DFT results

monoclinic HfO2 in P21/c, oxygen–oxygen complex (O_i–O_i), charge -1, spin 1/2, about C1 symmetry, nucleus: O with 1 O at 1.46 Å and 3 Hf at 2.17 to 2.79 Å, part of the defect, 4.48 Å from the atom with the most spin by r2SCAN on HSE06 geometries (remark: this charge is never the stable one) -> eQV_zz/h at the ¹⁷O nucleus -18.6 MHz, Voronoi spin population of the atom 0.000 electrons
low quartz (SiO2), boron–hydrogen complex (B_Si–H_i), charge -1, spin 1/2, about C1 symmetry, nucleus: O with 1 B at 1.47 Å and 1 Si at 1.58 Å, 2.21 Å from the atom with the most spin by r2SCAN on HSE06 geometries (remark: this charge is never the stable one) -> eQV_zz/h at the ¹⁷O nucleus -5.92 MHz, Voronoi spin population of the atom 0.042 electrons